Calculated properties

DFT (r2SCAN) predicts that the (2 0 1) face of CaPtSi [P2$_1$3] has a work function φ of 3.84 eV.
DFT (r2SCAN) predicts that the (1 3 2) face of ScPt$_2$Si [Cmcm] has a work function φ of 4.11 eV.
DFT (r2SCAN) gives the (201) surface of SmPt2Si2 [P4/nmm] a work function φ of 3.94 eV.